Computed values

When C15b Laves phase MgCu₄Sn is calculated with BLYP (remark: doubtful), the near-Fermi-level density of states (DOS, window half-width ≈ 0.2 eV) is 0.142 states/eV per atom.